Within HSE06 on HSE06+D3(BJ) geometries, a Hf atom (bonded to 6 O at 1.96 to 2.30 Å; 1.9 Å from the defect's centre; 2.2 Å into the amorphous HfO2 from the interface) at an O vacancy (charge +2; 1.1 Å into the amorphous HfO2 from the interface) in a stack of a-HfO$_{2}$/1L-MoS$_{2}$ heterostructure (remark: one small model of the interface; the defect has rebonded away from its first site) is found to have an intrinsic-atomic-orbital (IAO) charge of Hf (ground state) of 1.61 e.
A Hf atom (bonded to 7 O at 2.06 to 2.23 Å; bonded to the added O; 2.3 Å into the amorphous HfO2 from the interface) at a Si dangling bond (backed by three Si) with added O (charge -1; 0.1 Å into the amorphous HfO2 from the interface) in a stack of HfO$_{2}$ on (001) silicon was studied in HSE06 hybrid DFT (remark: one small model of the interface), where its intrinsic-atomic-orbital (IAO) charge of Hf (ground state) equals 1.54 e.
Within HSE06 hybrid DFT, a Hf atom (bonded to 5 O at 1.99 to 2.15 Å; 4.9 Å from the defect's centre; 0.8 Å into the amorphous HfO2 from the interface) at interstitial O (charge 0; 0.3 Å into the amorphous HfO2 from the interface) in a stack of all-amorphous HfO$_{2}$-on-SiO$_{2}$ stack (remark: one small model of the interface; a lower structure may be missing) is found to have an intrinsic-atomic-orbital (IAO) charge of Hf (ground state) of 1.62 e.